| Crystal | Symmetry | Case | Functional | Strain component in the direction normal to (001) [%] |
|---|---|---|---|---|
| PbZrO3 | P4mm | +1% biaxial strain in the (001) plane | GGA-PBEsol | -0.953 |
| Pb2HfNbO6 | P4/mmm | +0.75% biaxial strain in the (001) plane | GGA-PBEsol | -0.488 |